Simulation summary

| Crystal | Case | Functional | Remark | Rise of the HfF (at 15.18 fs) [Å] | Rise of the HfF (at 31.57 fs) [Å] | Rise of the HfF (at 49.51 fs) [Å] | Rise of the HfF (at 69.26 fs) [Å] | Rise of the HfF (at 98.45 fs) [Å] | Rise of the HfF (at 137.65 fs) [Å] |
|---|---|---|---|---|---|---|---|---|---|
| fluorinated monoclinic HfO2(001), with 7.6 bridging F per nm² | recoil ejection of HfF from the surface, kick along the outward normal to the group HfF as a whole with ligands that it shared with its neighbours, which has 4 Hf-O, 1 Hf-F and 1 F-Hf bonds to the surface and whose Hf lies 1.13 Å below the highest atom, 1.06 nm² cell at 0 K, one trajectory after a recoil of 14.26 eV | r²SCAN molecular dynamics | may be off, as the trajectory didn't conserve energy well | 0.550 | 1.07 | 1.57 | 2.03 | 2.52 | 3.03 |